{"compound": "Ba3TaO4(AsO4)", "space_group": "R3m", "method": "HSE06", "calculated bandgap [eV]": 6.13}
{"compound": "AlPS4", "space_group": "P-42c, #112", "method": "HSE06", "calculated bandgap [eV]": 3.97}
{"compound": "CsTlMnO3", "space_group": "P2_1/m, #11", "method": "r²SCAN+U", "calculated bandgap [eV]": 2.65}
{"compound": "BaSc2O4", "space_group": "Cmcm, #63", "method": "HSE06", "calculated bandgap [eV]": 4.16}
{"compound": "Li2WO4", "space_group": "Fd-3m, #227", "method": "r²SCANh", "calculated bandgap [eV]": 6.22, "experiment": "Li2WO4 (R-3): optical gap 3.5 eV (indirect allowed Tauc fit, UV-Vis Kubelka-Munk Tauc plot)"}
{"compound": "NaLuW2O8", "space_group": "I-4", "method": "PBEsol", "calculated bandgap [eV]": 3.66}
{"compound": "NaAgS", "space_group": "C2/m, #12", "method": "HSE06", "calculated bandgap [eV]": 2.97}
{"compound": "Pb2MgTeO6", "space_group": "Fm-3m", "method": "DD-r²SCANH with spin-orbit coupling", "calculated bandgap [eV]": 4.48}
{"compound": "LiAuS", "space_group": "Cmme, #67", "method": "HSE06+D3", "calculated bandgap [eV]": 1.90}
{"compound": "Zn2TeCl2", "space_group": "P2_12_12_1, #19", "method": "r²SCAN+D4", "calculated bandgap [eV]": 3.07}
{"compound": "LuMg2TaO6", "space_group": "R3, #146", "method": "DD-r²SCANH with spin-orbit coupling", "calculated bandgap [eV]": 7.30}
{"compound": "Sr3SnSe4", "space_group": "Fmm2, #42", "method": "r²SCAN+rVV10", "calculated bandgap [eV]": 1.48}
{"compound": "MgMn6Ga2Ge4", "space_group": "P6/mmm, #191", "method": "r2SCAN", "calculated bandgap [eV]": 0.00}
{"compound": "rock-salt CaO", "system": "start: HSE06", "method": "GW (G₀W₀@HSE06)", "calculated bandgap [eV]": 6.88, "experiment": "band gap 7.03 eV"}
{"compound": "LiSbO3", "space_group": "Fddd", "method": "HSE06", "calculated bandgap [eV]": 4.64}
{"compound": "YbHfRe4", "space_group": "P-3m1, #164", "method": "r2SCAN", "calculated bandgap [eV]": 0.00}
{"compound": "Pb2LaClF6", "space_group": "R3m", "method": "r²SCANh", "calculated bandgap [eV]": 4.85}
{"compound": "MgCoCl4", "space_group": "P2/m, #10", "method": "r²SCAN+U", "calculated bandgap [eV]": 3.31}
{"compound": "BiTaO4", "space_group": "Cmc2_1, #36", "method": "HSE06", "calculated bandgap [eV]": 3.97, "experiment": "BiTaO4 (phase not stated): band gap 2.6 eV"}
{"compound": "Cs2PtS2", "space_group": "Immm, #71", "method": "DD-r²SCANH with spin-orbit coupling", "calculated bandgap [eV]": 2.80}
{"compound": "γ-AgI", "method": "r2SCAN", "calculated bandgap [eV]": 1.82, "experiment": "band gap 2.8 eV (zincblende)"}
{"compound": "Rb2CoCl4F2", "space_group": "I4/mmm, #139", "method": "r²SCAN+rVV10", "calculated bandgap [eV]": 0.64}
{"compound": "TlF2", "space_group": "P2_1/c, #14", "system": "start: r²SCAN", "method": "GW (G₀W₀@r²SCAN)", "calculated bandgap [eV]": 4.24}
{"compound": "Rb2BeHfO4", "space_group": "I-4, #82", "method": "HSE06", "calculated bandgap [eV]": 5.23}